Simulation summary

TiNb2Pt4Al (R-3m) was studied in HSE06, where its electronic DOS in a window of about ±0.2 eV centered on the Fermi energy equals 0.501 states/eV per atom.
hexagonal Ni3N (+1% [1-100] uniaxial strain) was studied in LDA, where its electronic DOS in a window of about ±0.2 eV centered on the Fermi energy equals 0.606 states/eV per atom.
Within OFR2, trigonal Al3NbCN3 (P3m1, No. 156) is found to have an electronic DOS in a window of about ±0.2 eV centered on the Fermi energy of 0.251 states/eV per atom.
Within LDA, monoclinic VSnS3Se (Pm, No. 6) is found to have an electronic DOS in a window of about ±0.2 eV centered on the Fermi energy of 0.535 states/eV per atom, a degree of spin polarisation around EF of 53.47 % and a maximum local spin moment of 0.739 Bohr magnetons.
tetragonal ordered Ta0.625Nb0.375 (P4/mmm, No. 123) (under biaxial strain of -0.75% in the (001) plane) was studied in WC, where its electronic DOS in a window of about ±0.2 eV centered on the Fermi energy equals 1.458 states/eV per atom.
rhombohedral NiB4 (R-3m, No. 166) was studied in LDA, where its electronic DOS in a window of about ±0.2 eV centered on the Fermi energy equals 0.174 states/eV per atom.
Within SCAN+rVV10, PtMo2Se4Te2 (P-6m2) is found to have an electronic DOS in a window of about ±0.2 eV centered on the Fermi energy of 0.236 states/eV per atom.
Within HSE06, bcc Cr is found to have an electronic DOS in a window of about ±0.2 eV centered on the Fermi energy of 0.394 states/eV per atom and a mean Fermi speed of 8.108 10⁵ m/s.
Within PBEsol, orthorhombic Zr2TaC (Cmmm, No. 65) is found to have an electronic DOS in a window of about ±0.2 eV centered on the Fermi energy of 0.570 states/eV per atom and a mean Fermi speed of 3.674 10⁵ m/s.
Within LDA, antiperovskite Sc3InN (Pm-3m) (at 4.5 GPa) is found to have an electronic DOS in a window of about ±0.2 eV centered on the Fermi energy of 0.456 states/eV per atom.
Bi2Te3-type In2Te3 (R-3m, No. 166) (external pressure of 0.5 GPa) was studied in TM, where its electronic DOS in a window of about ±0.2 eV centered on the Fermi energy equals 0.250 states/eV per atom.
triclinic Ag5Si2 (P-1, No. 2) was studied in PBEsol, where its electronic DOS in a window of about ±0.2 eV centered on the Fermi energy equals 0.306 states/eV per atom.
monoclinic AlIn2F6 (C2/m, No. 12) was studied in PBEsol, where its electronic DOS in a window of about ±0.2 eV centered on the Fermi energy equals 0.059 states/eV per atom, its arithmetic mean of the Voigt and Reuss shear moduli equals 26.61 GPa, its aggregate Young's modulus Y (VRH) equals 68.32 GPa, its νH equals 0.284, its polycrystalline longitudinal elastic wave velocity vl equals 4.246 km/s and its speed of sound (shear waves, polycrystal) equals 2.333 km/s.
cubic NiPtBa2O6 (Fm-3m, No. 225) was studied in SCAN, where its electronic DOS in a window of about ±0.2 eV centered on the Fermi energy equals 0.411 states/eV per atom, its degree of spin polarisation around EF equals -98.69 % and its maximum local spin moment equals 1.739 Bohr magnetons.
B11 AgTi (P4/nmm, No. 129) (-1.6% [110] uniaxial strain) was studied in HSE06 (remark: doubtful), where its electronic DOS in a window of about ±0.2 eV centered on the Fermi energy equals 0.284 states/eV per atom and its mean Fermi speed equals 5.274 10⁵ m/s.
Within r2SCAN, orthorhombic Al4AuCo2 (Imm2, No. 44) is found to have an electronic DOS in a window of about ±0.2 eV centered on the Fermi energy of 0.453 states/eV per atom, an arithmetic mean of the Voigt and Reuss shear moduli of 53.66 GPa, an aggregate Young's modulus Y (VRH) of 143.5 GPa, a νH of 0.337, a polycrystalline longitudinal elastic wave velocity vl of 5.428 km/s and a speed of sound (shear waves, polycrystal) of 2.690 km/s.
Within optPBE-vdW, monoclinic Ta2NiSe6 (C2/m, No. 12) (external pressure of 2 GPa) is found to have an electronic DOS in a window of about ±0.2 eV centered on the Fermi energy of 0.202 states/eV per atom.
tetragonal Cu2SiS4 (I-42m, No. 121) (fixed Cu2SiSe4 cell) was studied in SOGGA, where its electronic DOS in a window of about ±0.2 eV centered on the Fermi energy equals 0.960 states/eV per atom.
Within WC, HfTe2 (P63mc) (+0.8% biaxial strain in the (0001) plane) is found to have an electronic DOS in a window of about ±0.2 eV centered on the Fermi energy of 0.269 states/eV per atom.
Within LDA (VWN), monoclinic In4AuAg2 (C2/m, No. 12) is found to have an electronic DOS in a window of about ±0.2 eV centered on the Fermi energy of 0.398 states/eV per atom.
tetragonal RuO2 (P42/mnm, No. 136) was studied in OFR2, where its electronic DOS in a window of about ±0.2 eV centered on the Fermi energy equals 0.556 states/eV per atom.
Within PBEsol, trigonal In2CoAu (P3m1, No. 156) is found to have an electronic DOS in a window of about ±0.2 eV centered on the Fermi energy of 0.863 states/eV per atom, a degree of spin polarisation around EF of -61.99 % and a maximum local spin moment of 1.339 Bohr magnetons.
Within MS2, hexagonal CuCN2 (P63/mmc, No. 194) is found to have an electronic DOS in a window of about ±0.2 eV centered on the Fermi energy of 0.694 states/eV per atom.
rhombohedral LaYSbBi (R3m, No. 160) (-1% [11-20] uniaxial strain) was studied in PBEsol, where its electronic DOS in a window of about ±0.2 eV centered on the Fermi energy equals 0.165 states/eV per atom, its mean Fermi speed equals 6.088 10⁵ m/s, its energy relative to the unstrained structure equals 0.580 meV/atom and its tension-positive uniaxial stress equals -0.598 GPa.